formula, symmetry, case, functional, result
ordered Na0.5Li2.5P, P3m1, -, LDA, elastic constant C33 77.94 GPa; elastic constant C44 24.10 GPa; Poisson's ratio (Hill average) 0.192; longitudinal speed of sound in a polycrystal 7.103 km/s; transverse speed of sound in a polycrystal 4.384 km/s; elastic Debye temperature 578.3 K
alpha-trisilicon tetranitride, -, -1.6% uniaxial strain along [11-20], GFN1-xTB (tight binding), "energy relative to the unstrained cell 2.218 meV/atom; uniaxial stress, positive in tension -3.863 GPa"
TaNbAs2P2, Cm, -, SevenNet-0 (machine-learned potential), lowest optical phonon at the zone centre (negative if imaginary) 52.49 cm⁻¹
Ga7AlP3As5, Cm, +1.6% biaxial strain in the (001) plane, GFN1-xTB (tight binding), volume 23.5 Å³ per atom